Formula & Space group & System & Theory & Calculated electronic band gap [eV] & lab value \\
\hline
AlInPSb & Pmm2, orthorhombic & - & HSE06 & 0.9 & - \\
ZrTiP2O & C2/m & - & MVS & 0.0 & - \\
Ta3Nb5Au2 & Amm2 & at 4 GPa & optB86b-vdW & 0.0 & - \\
GaLaSe2 & P2_1, monoclinic & - & r2SCAN & 1.0 & - \\
Cd2GaPd & Fmmm, orthorhombic & - & LDA & 0.0 & - \\
Mg2O3Zn & P-6m2, hexagonal & - & M11 & 9.6 & - \\
C54 TiGe2 & Fddd & -1.5% uniaxial strain along [001] & HSE06 & 0.0 & unstrained TiGe2 (Fddd): band gap = 0 eV (metallic, no gap) \\
Sn2C9Si & P3m1 & - & HISS & 0.0 & - \\
Ag3Au2Ir & P4/mmm, tetragonal & - & HSE06 & 0.0 & - \\
AlGa3O10Si2 & Pnn2, orthorhombic & - & HISS & 6.8 & - \\
AlAsInP & R3m, rhombohedral & - & LC-ωPBE & 6.4 & - \\
HfMgO3 & R-3, rhombohedral & - & DD-RSH-CAM & 8.4 & - \\